{"formula": "the transition state of the gas-phase ligand exchange MoF6 + Zn(C2H5)2 → Mo(C2H5)F5 + Zn(C2H5)F", "case": "singlet path", "xc": "ωB97X-D3(BJ)", "forming Zn–F bond length [angstrom]": 2.41, "MBO(Zn···F) for the bond being formed": 0.05}
{"formula": "gaseous ZnF(acac)⁺", "case": "doublet, cation of: (acetylacetonato)fluorozinc", "xc": "ωB97X-D3(BJ)", "distance between the zinc and fluorine atoms [angstrom]": 1.742, "distance between the central Zn atom and a coordinating O atom [angstrom]": 1.991, "smallest angle between Zn–F and Zn–O bonds at the same Zn atom [degrees]": 134, "largest fluorine–zinc–oxygen bond angle [degrees]": 136, "O–Zn–O valence angle [degrees]": 90}
{"formula": "gas-phase IrF6···Zn(C2H5)2 adduct formed prior to ligand exchange to Ir(C2H5)F5 and Zn(C2H5)F", "case": "multiplicity = 4", "xc": "ωB97X-D3(BJ)", "Zn-F bond distance (bond that forms during the reaction) [angstrom]": 2.07, "Mayer bond index of the Zn-F bond that the reaction creates": 0.30}
{"formula": "the product complex of the gas-phase ligand exchange MoO2F2 + Zn(C2H5)2 → MoO2(C2H5)F + Zn(C2H5)F", "case": "singlet", "xc": "ωB97X-D3(BJ)", "Zn-F bond distance (bond that forms during the reaction) [angstrom]": 1.94, "Mayer bond index of the Zn-F bond that the reaction creates": 0.40}
{"formula": "exchange reaction MoF6(g) + Zn(C2H5)2(g) → Mo(C2H5)F5(g) + Zn(C2H5)F(g)", "xc": "ωB97X-D3(BJ)", "Zn-F bond length in the second product (bond formed by the reaction) [angstrom]": 1.76, "Mayer bond index for the Zn-F bond formed in the second product": 0.79, "Hirshfeld atomic charge of Zn in the second reaction product [e]": 0.56}
{"formula": "product complex for the gas-phase ligand-exchange reaction RuF5 + Zn(C2H5)2 → Ru(C2H5)F4 + Zn(C2H5)F", "case": "multiplicity = 4", "xc": "ωB97X-V", "remark": "spin-contaminated", "Zn-F bond distance (bond that forms during the reaction) [angstrom]": 1.78, "Mayer bond index of the Zn-F bond that the reaction creates": 0.82}